Computed values

crystal & space group & system & measured & method & remark & result \\
\hline
trigonal InSbSSe₂ & #156 & - & - & LDA & - & electron effective mass m* 0.17 mₑ \\
orthorhombic Co₅Ni₃ & #65 & - & - & MEAM (force field) & - & polycrystalline shear modulus in the Voigt-Reuss-Hill approximation 93.97 GPa; VRH Young's modulus 245.1 GPa; polycrystalline Poisson's ratio ν (Hill average) 0.304; speed of sound (longitudinal, polycrystalline) 6.139 km s⁻¹; shear sound speed (polycrystalline) 3.256 km s⁻¹; θD^el 486.8 K \\
rhombohedral InGa₆N₄As₃ & #160 & +1% isotropic strain within the (0001) plane & - & r²SCAN & - & strain perpendicular to the (0001) plane -0.485 % \\
rhombohedral PbSiC₃ & #160 & - & - & rSCAN & - & average DOS within approximately ±0.2 eV of the Fermi level 0.251 states/eV per atom \\
rhombohedral CaSb₂RuO₆ & #146 & -4.5% uniaxial strain parallel to [0001] & - & GGA-PBEsol & - & a-axis length 5.797 Å; c 13.92 Å; crystallographic density Dx 5.911 g/cm³; mean NN distance 2.049 Å; shortest Ca–X distance (X in the first shell) 2.194 Å; maximum distance from Ca to its first-shell neighbors 2.386 Å \\
CsCl-type CoGa & - & - & - & r²SCAN & - & ⟨vF⟩ 2.642 10⁵ m/s \\
hexagonal CaCuAs & #194 & - & - & r²SCAN & doubtful: it includes the strain energy of another functional's geometry & formation energy -0.9 eV/atom \\
tetragonal AgIn₆Sn & #123 & - & - & r²SCAN & - & crystallographic density Dx 7.600 g/cm³; mean NN distance 3.212 Å; a-axis length 4.734 Å; c 8.925 Å; mean In-site bond distance (CN = 12) 3.285 Å \\
cubic Xe & #229 & shear strain of +2.4% between the [001] and [110] directions & unstrained Xe (solid): band gap = 9.3 eV (direct) & MGGAC & - & calculated band gap Eg 8.1 eV \\
tetragonal MgBeZn₂S₄ & #121 & - & - & r²SCAN & - & threshold energy for strong absorption (10 per micrometer) 4.588 eV; R(589 nm) 16.26 %; n at 589 nm 2.352; extinction coefficient κ (λ = 589 nm) 0.000; n at 193 nm 3.120; extinction coefficient κ (λ = 193 nm) 1.911 \\
tetragonal HfTaMo₂Ge₂ & #99 & - & - & r²SCAN & - & crystallographic density Dx 11.56 g/cm³; mean NN distance 2.670 Å; a-axis length 3.735 Å; c 7.172 Å; mean Mo-site bond distance (CN = 8) 2.674 Å \\
Cd2Bi2O7 & C2/m & - & - & rMS-RPBEl & - & median optical transition energy 2.684 eV \\
trigonal ZrTiWTe₆ & #163 & - & - & r2SCAN+rVV10 & - & V/N 28 A^3/atom \\
rhombohedral Al₄As₃Sb & #160 & -2% uniaxial strain parallel to [0001] & - & LAK & - & V/N 25 A^3/atom \\
triclinic C₁₈H₁₂N₄ & #2 & at p = 2 GPa & - & r2SCAN+D3(BJ) & - & hole effective mass mh* harmonically averaged over directions 0.540 mₑ \\
tetragonal BaRuAs & #129 & - & - & HSE06+D3(BJ) & - & V/N 26 A^3/atom \\
In5B2N5P2 & R3m & - & - & rev-vdW-DF2 & - & V/N 14 A^3/atom \\
W4S7Te & P3m1 & - & - & HSE & - & calculated band gap Eg 0.6 eV \\
YNiAl4Si2 & R-3m & - & - & GGA-PBEsol & - & compression modulus 96 GPa \\
tetragonal Pb₂IrO₄ & #139 & - & - & r²SCAN & - & V/N 14 A^3/atom \\
rhombohedral Ir₂CuAl₄ & #166 & - & - & r²SCAN & - & a-axis length 4.212 Å; c 19.97 Å; crystallographic density Dx 9.029 g/cm³; mean NN distance 2.503 Å \\
monoclinic Co₂SiGe & #8 & +0.8% uniaxial strain parallel to [001] & - & GGA-PBEsol & - & average DOS within approximately ±0.2 eV of the Fermi level 0.537 states/eV per atom; ΔE vs. the undeformed cell 0.677 meV atom⁻¹; uniaxial normal stress (compression negative) 2.354 GPa \\
triclinic C₁₄H₁₄Cl₂N₂OZn & #2 & at p = 3 GPa & - & HSE06+D3(BJ) & - & calculated minimum direct energy gap 2.612 eV \\
TiPo & P63/mmc & - & - & rev-vdW-DF2 & - & lowest zone-centre optic mode frequency (negative when imaginary) 69.88 cm^-1 \\